First-principles data

Ba4O3(O2) (Pm, #6) | r2SCAN meta-GGA | maximum electromechanical coupling coefficient k_t² 10.6 % | largest d33 over all crystal orientations 22.6 pC/N | maximum longitudinal piezoelectric stress coefficient 1.41 C/m2 | highest e31,f of a substrate-clamped film 1.03 C/m2 | highest longitudinal piezoelectric g constant 102.9 mV m/N | maximum piezoelectric energy-harvesting FOM (e31,f)²/(ε_0ε_r) 5.1 GPa
Na2BaOsH6 (F-43m, #216) | r2SCAN meta-GGA | maximum electromechanical coupling coefficient k_t² 3.5 % | largest d33 over all crystal orientations 12.1 pC/N | maximum longitudinal piezoelectric stress coefficient 0.54 C/m2 | highest e31,f of a substrate-clamped film 0.59 C/m2 | highest longitudinal piezoelectric g constant 108.2 mV m/N | maximum piezoelectric energy-harvesting FOM (e31,f)²/(ε_0ε_r) 3.2 GPa
Cs3Ta3O6(BO3)2 (P31m, #157) | r2SCAN meta-GGA | maximum electromechanical coupling coefficient k_t² 60.2 % | largest d33 over all crystal orientations 72.5 pC/N | maximum longitudinal piezoelectric stress coefficient 4.54 C/m2 | highest e31,f of a substrate-clamped film 4.05 C/m2 | highest longitudinal piezoelectric g constant 150.1 mV m/N | maximum piezoelectric energy-harvesting FOM (e31,f)²/(ε_0ε_r) 43.2 GPa
Li2AgBiBr6 (C2) | r2SCAN+rVV10 | maximum electromechanical coupling coefficient k_t² 1.1 % | largest d33 over all crystal orientations 9.7 pC/N | maximum longitudinal piezoelectric stress coefficient 0.19 C/m2 | highest longitudinal piezoelectric g constant 94.0 mV m/N | piezoelectric d coefficient for hydrostatic loading 8.0 pC/N | highest piezoelectric charge constant in shear 25.5 pC/N
Er3CuSiS7 (P63, #173) | r2SCAN+rVV10 | maximum electromechanical coupling coefficient k_t² 15.4 % | largest d33 over all crystal orientations 31.7 pC/N | maximum longitudinal piezoelectric stress coefficient 1.59 C/m2 | highest e31,f of a substrate-clamped film 1.42 C/m2 | highest longitudinal piezoelectric g constant 156.4 mV m/N | maximum piezoelectric energy-harvesting FOM (e31,f)²/(ε_0ε_r) 12.1 GPa
Cs2NbSCl5 (I4mm) | r2SCAN+rVV10 | maximum electromechanical coupling coefficient k_t² 0.1 % | largest d33 over all crystal orientations 1.3 pC/N | maximum longitudinal piezoelectric stress coefficient 0.03 C/m2 | highest e31,f of a substrate-clamped film 0.02 C/m2 | highest longitudinal piezoelectric g constant 24.7 mV m/N | maximum piezoelectric energy-harvesting FOM (e31,f)²/(ε_0ε_r) 0.0 GPa
Pr4O5Se (Cm, #8) | r2SCAN meta-GGA | maximum electromechanical coupling coefficient k_t² 65.9 % | maximum longitudinal piezoelectric stress coefficient 4.31 C/m2 | highest e31,f of a substrate-clamped film 3.59 C/m2 | maximum piezoelectric energy-harvesting FOM (e31,f)²/(ε_0ε_r) 25.7 GPa | piezoelectric d coefficient for hydrostatic loading 112.1 pC/N | maximum thickness-shear electromechanical coupling coefficient k² 24.8 %
BaNdO(BO3) (R32) | r2SCAN meta-GGA | maximum electromechanical coupling coefficient k_t² 6.2 % | largest d33 over all crystal orientations 16.8 pC/N | maximum longitudinal piezoelectric stress coefficient 1.56 C/m2 | highest e31,f of a substrate-clamped film 2.16 C/m2 | highest longitudinal piezoelectric g constant 56.2 mV m/N | maximum piezoelectric energy-harvesting FOM (e31,f)²/(ε_0ε_r) 17.7 GPa
Pb2VO2(SeO3)2Cl (P21, #4) | r2SCAN meta-GGA | maximum electromechanical coupling coefficient k_t² 11.0 % | largest d33 over all crystal orientations 18.1 pC/N | maximum longitudinal piezoelectric stress coefficient 1.96 C/m2 | highest e31,f of a substrate-clamped film 0.61 C/m2 | highest longitudinal piezoelectric g constant 54.9 mV m/N | maximum piezoelectric energy-harvesting FOM (e31,f)²/(ε_0ε_r) 2.2 GPa
ordered In0.5Al0.5N (Pmc21, #26) | r2SCAN meta-GGA | maximum electromechanical coupling coefficient k_t² 4.1 % | largest d33 over all crystal orientations 5.2 pC/N | maximum longitudinal piezoelectric stress coefficient 1.17 C/m2 | highest e31,f of a substrate-clamped film 0.99 C/m2 | highest longitudinal piezoelectric g constant 49.1 mV m/N | maximum piezoelectric energy-harvesting FOM (e31,f)²/(ε_0ε_r) 9.7 GPa
Ba3Ti3O6(BO3)2 (P31m) | r2SCAN meta-GGA | maximum electromechanical coupling coefficient k_t² 37.0 % | largest d33 over all crystal orientations 47.2 pC/N | maximum longitudinal piezoelectric stress coefficient 3.75 C/m2 | highest e31,f of a substrate-clamped film 2.57 C/m2 | highest longitudinal piezoelectric g constant 128.0 mV m/N | maximum piezoelectric energy-harvesting FOM (e31,f)²/(ε_0ε_r) 20.5 GPa
Li2HF (Pmc21, #26) | r2SCAN meta-GGA | maximum electromechanical coupling coefficient k_t² 29.1 % | largest d33 over all crystal orientations 45.3 pC/N | maximum longitudinal piezoelectric stress coefficient 0.99 C/m2 | highest e31,f of a substrate-clamped film 1.07 C/m2 | highest longitudinal piezoelectric g constant 395.9 mV m/N | maximum piezoelectric energy-harvesting FOM (e31,f)²/(ε_0ε_r) 15.2 GPa
Rb4Ta3SbO12 (Pm) | r2SCAN meta-GGA | maximum electromechanical coupling coefficient k_t² 30.8 % | largest d33 over all crystal orientations 42.8 pC/N | maximum longitudinal piezoelectric stress coefficient 8.79 C/m2 | highest e31,f of a substrate-clamped film 6.38 C/m2 | highest longitudinal piezoelectric g constant 49.4 mV m/N | maximum piezoelectric energy-harvesting FOM (e31,f)²/(ε_0ε_r) 46.2 GPa
La3AgSnS7 (P63, #173) | r2SCAN meta-GGA | maximum electromechanical coupling coefficient k_t² 9.0 % | largest d33 over all crystal orientations 30.2 pC/N | maximum longitudinal piezoelectric stress coefficient 1.13 C/m2 | highest e31,f of a substrate-clamped film 1.03 C/m2 | highest longitudinal piezoelectric g constant 146.9 mV m/N | maximum piezoelectric energy-harvesting FOM (e31,f)²/(ε_0ε_r) 6.0 GPa
Li3NbO4 (Pmn21) | r2SCAN meta-GGA | maximum electromechanical coupling coefficient k_t² 28.6 % | largest d33 over all crystal orientations 43.6 pC/N | maximum longitudinal piezoelectric stress coefficient 1.30 C/m2 | highest e31,f of a substrate-clamped film 1.33 C/m2 | highest longitudinal piezoelectric g constant 332.7 mV m/N | maximum piezoelectric energy-harvesting FOM (e31,f)²/(ε_0ε_r) 19.2 GPa